Simulation summary

GeSe2 (I-42d), under 2 GPa by mBJ → harmonic average of the effective mass of holes over crystal directions 0.545 m0
C19Cr2Fe3O19Sb2 (P-1) by r2SCAN+rVV10 (remark: doubtful) → harmonic average of the effective mass of holes over crystal directions 4.055 m0
Pb2SnTi3O9 (P4/mmm) by r2SCAN meta-GGA → harmonic average of the effective mass of holes over crystal directions 0.473 m0
Cu2ZnSiS4 (Pmn2_1), under uniaxial strain of +3% in the [010] direction by DFT (PBEsol) → harmonic average of the effective mass of holes over crystal directions 0.687 m0, ΔE vs. the undeformed cell 4.649 meV per atom, σ (uniaxial, tension positive) 2.902 GPa
ordered CsCaP0.5As0.5 (P4mm) by r2SCAN meta-GGA → harmonic average of the effective mass of holes over crystal directions 1.200 m0, median energy of optical excitations 4.213 eV
SnS, 2D sheet by DFT (PBEsol) → harmonic average of the effective mass of holes over crystal directions 0.157 m0
MnTiF6 (P-1), -3% equibiaxial strain in (010), other strain components zero by BLYP (remark: doubtful) → harmonic average of the effective mass of holes over crystal directions 1.703 m0
C10H9N3 (P-1), under 2 GPa by r2SCAN+D3(BJ) (remark: doubtful: the cell isn't fully relaxed) → harmonic average of the effective mass of holes over crystal directions 2.311 m0
ordered ZnGa1.5Al0.5O4 (R-3m), applied [1-100]–[0001] shear of +3.6% by DFT (PBEsol) (remark: doubtful) → harmonic average of the effective mass of holes over crystal directions 1.420 m0
LiVSe2 (R3m), biaxial ε∥ = +0.75%, (0001) plane by M11-L (remark: doubtful: the gap is so narrow that the bands may be inverted) → harmonic average of the effective mass of holes over crystal directions 1.763 m0
NaLi2Ba3SbBi2 (Imm2) by vdW-DF → harmonic average of the effective mass of holes over crystal directions 0.190 m0
ordered Al1.5Ga0.5Se3 (Cm), biaxial ε∥ = +1.5%, (001) plane by GLLB-SC → harmonic average of the effective mass of holes over crystal directions 0.617 m0
Pb3ZnSe4 (P-43m) by mBJ → harmonic average of the effective mass of holes over crystal directions 0.618 m0, median energy of optical excitations 4.695 eV
Ta4Ir5Sb5 (I-4) by mBJ → harmonic average of the effective mass of holes over crystal directions 0.760 m0
C11H17NS3 (P1) by rVV10 (remark: doubtful) → harmonic average of the effective mass of holes over crystal directions 4.642 m0
C6Br6 (P2_1/c), biaxial ε∥ = -1.5%, (100) plane by r2SCAN+D3(BJ)-ATM+SOC → harmonic average of the effective mass of holes over crystal directions 2.260 m0
WO3 (Pbcn), +3.6% uniaxial strain along [001] by HSE06 hybrid DFT (remark: doubtful) → harmonic average of the effective mass of holes over crystal directions 1.540 m0
Li7NbO6 (R3) by rVV10 → harmonic average of the effective mass of holes over crystal directions 1.226 m0
SnSi5C6 (R3), under uniaxial strain of -2% in the [0001] direction by r2SCAN meta-GGA → harmonic average of the effective mass of holes over crystal directions 0.754 m0, ΔE vs. the undeformed cell 7.212 meV per atom, σ (uniaxial, tension positive) -10.33 GPa
NaLiZnO2 (P3m1), -3.6% strain along [0001], no Poisson relaxation by vdW-DF → harmonic average of the effective mass of holes over crystal directions 1.208 m0, ΔE vs. the undeformed cell 5.904 meV per atom, σ (uniaxial, tension positive) -4.585 GPa
Mg2AlSbN4 (Pmn21), +1.5% uniaxial strain along [001], other dimensions held by r2SCAN meta-GGA → harmonic average of the effective mass of holes over crystal directions 1.405 m0, ΔE vs. the undeformed cell 2.115 meV per atom, σ (uniaxial, tension positive) 3.837 GPa
Mg2CuGaSe4 (I-4), under 6 GPa by GLLB-SC → harmonic average of the effective mass of holes over crystal directions 0.509 m0
post-aragonite CaCO3, under 4 GPa by rSCAN (remark: doubtful) → harmonic average of the effective mass of holes over crystal directions 1.374 m0
In3P2As (I-4m2) by rSCAN → harmonic average of the effective mass of holes over crystal directions 0.124 m0
C18H4Cl4As4S4 (P-1), under uniaxial strain of +1.5% in the [001] direction by r2SCAN+D4 (remark: doubtful) → harmonic average of the effective mass of holes over crystal directions 2.468 m0
BaSr2MgSb2O (I4mm) by HSE06 hybrid DFT (remark: doubtful) → harmonic average of the effective mass of holes over crystal directions 0.387 m0
Ac2SeTeBr2 (P-3m1) by r2SCAN meta-GGA → harmonic average of the effective mass of holes over crystal directions 0.394 m0
C6FI2N3O6 (C2) by rVV10 → harmonic average of the effective mass of holes over crystal directions 3.415 m0
ordered Ca0.5Sr0.5O2 (C2/m), under 12 GPa by r2SCAN meta-GGA (remark: doubtful: two programs disagree under PBEsol) → harmonic average of the effective mass of holes over crystal directions 2.057 m0
Li2CaPH (Cmcm), at the lattice parameters of Li2SrPH by DFT (PBEsol) (remark: doubtful) → harmonic average of the effective mass of holes over crystal directions 0.442 m0
Pb3Cd2S3Te2 (R3m), under uniaxial strain of +3% in the [1-100] direction by r2SCAN meta-GGA → harmonic average of the effective mass of holes over crystal directions 0.494 m0, ΔE vs. the undeformed cell 1.973 meV per atom, σ (uniaxial, tension positive) 0.483 GPa
BaSrScNbO6 (R3) by r2SCAN meta-GGA (remark: doubtful) → harmonic average of the effective mass of holes over crystal directions 2.556 m0